Ba0.5Sr0.5ZrO3/Ba0.5Pb0.5TiO3 on Ba0.5Ca0.5HfO3(001)
functional: a dielectric-dependent hybrid + spin-orbit coupling
remark: this method failed a lab check: barrier for electrons
conduction band lineup (second layer measured from the first layer): -1.752 eV

orthorhombic Au2O3 (100)/GaSe (0001) [P63/mmc] heterojunction
functional: r2SCAN+rVV10 with HSE06 band edges
valence band lineup (film measured from the substrate): -0.89 eV
conduction band lineup (film measured from the substrate): -0.18 eV

Sr (111)/wurtzite-structured GaN (11−20) interface
functional: r2SCAN+rVV10
interface spacing: 1.94 Å

P21/c La2SiO5(100) on R-3m BaSiF6(10-10)
functional: r2SCAN+rVV10
ideal work of separation: 0.58 J/m^2
shortest nearest-neighbour distance across the interface: 2.62 Å
dipole potential step across the interface: -1.07 eV

Lu3Fe gate electrode on HfO2
functional: r2SCAN
remark: a learned potential made the glass
workfunction of the detached gate metal: 3.105 eV
unrelaxed work of separation: 3.622 J/m^2

Ti2N on ZnS(001)
functional: r2SCAN
specific interfacial energy: 0.69 J/m^2

Ir3Mg gate electrode on HfO2
functional: r2SCAN
remark: a learned potential made the glass; this method failed a lab check: effective work function on HfO₂
gate electrode EWF: 4.104 eV

TiS/6H-SiC (000-1) Schottky contact
functional: r2SCAN with HSE06 band edges
remark: this method failed its lab check
φBn: 0.59 eV
φBp: 2.32 eV